Calculated properties

Ga3InO8Zn2 [Cm] by MACE-MPA-0+D3(BJ) (machine-learned potential) -> E_form -1.87 eV/atom
CoFeNi [C2/m] by PET-OMat-S (machine-learned potential) -> E_form -0.01 eV/atom